Within hybrid DFT (HSE06), NbTaCu2Al4 (space group C2) is found to have a theoretical E$_g$ of 0.00 eV.